Simulation summary

tetragonal RbNaSe (space group P4/nmm) / r²SCAN+rVV10 / elastic constant (C11) 42.8 GPa / elastic constant (C12) 7.8 GPa / elastic constant (C13) 17.6 GPa / elastic constant (C33) 34.5 GPa / elastic constant (C44) 9.3 GPa / elastic constant (C66) 15.6 GPa
Ta5Co4P4 (space group I4/m) / r²SCAN / field gradient Vzz (Co) -2.45 ×10²¹ V/m² / field gradient's asymmetry (Co) 0.65 / quadrupole coupling size (Co) 24.9 MHz / highest NQR line (Co) 5.10 MHz / field gradient Vzz (P) -1.86 ×10²¹ V/m² / field gradient's asymmetry (P) 0.63
cubic Rb2TlRhF6 (space group Fm-3m) / r²SCAN / field gradient Vzz (Rb) 0.00 ×10²¹ V/m² / field gradient Vzz (Tl) 0.00 ×10²¹ V/m² / field gradient Vzz (Rh) 0.00 ×10²¹ V/m² / field gradient Vzz (F) 13.8 ×10²¹ V/m² / field gradient's asymmetry (F) 0.00
orthorhombic Y4AuC2 (space group Cmcm) / r²SCAN / formation energy -0.5 eV per atom
LaCo9Si4 (space group I4/mcm) / r²SCAN / magnetic moment 0.7 μB per atom
orthorhombic Ba6Ir2In (space group Immm) / r²SCAN / magnetic moment 0.1 μB per atom
orthorhombic SrEr2S4 (space group Pnma) / r²SCAN / elastic constant (C11) 100 GPa / elastic constant (C12) 37.1 GPa / elastic constant (C13) 41.1 GPa / elastic constant (C22) 137 GPa / elastic constant (C23) 46.7 GPa / elastic constant (C33) 129 GPa
Ca2MgMn2O8·2H2O (space group P-1) / HSE / calculated least direct gap 3.76 eV
monoclinic Ag2Zn2Ga3 (space group C2/m) / r²SCAN / interband ε2 (0.5 eV) 94 / interband ε2 (0.75 eV) 77 / interband ε2 (1 eV) 61 / interband ε2 (1.25 eV) 51 / interband ε2 (1.5 eV) 42 / interband ε2 (2 eV) 23
hexagonal FrHgAs (space group P6_3/mmc) / r²SCAN+rVV10 / interband ε2 (0.5 eV) 10 / interband ε2 (0.75 eV) 7.2 / interband ε2 (1 eV) 6.9 / interband ε2 (1.25 eV) 6.3 / interband ε2 (1.5 eV) 6.5 / interband ε2 (2 eV) 6.3
Rb4Np3SbTe8 (space group R-3m) / r²SCAN+rVV10 / other spins edge below the valence band top 0.26 eV / other spins edge above the conduction band bottom 0.04 eV
orthorhombic Ba2Ag5Zn5 (space group Amm2) / r²SCAN / plasma frequency 3.47 eV / rms Fermi velocity 4.46 ×10⁵ m/s / resistivity times mean free path 20.5 ×10⁻¹⁶ Ω m² / lowest plasma frequency 3.13 eV / highest plasma frequency 3.65 eV / resistivity times mean free path along best axis 18.6 ×10⁻¹⁶ Ω m²